With r²SCAN+rVV10, we obtain for the reaction N-H* + Si2Cl6 → N-SiCl3* + SiHCl3 (first ligand exchange; SiCl3 = trichlorosilyl) on β-Si3N4(0001) with 6.0 NH2 and 6.0 NH per nm² (1.50 nm² cell) a length of the newly formed Si-N bond in the product of 1.66 Å.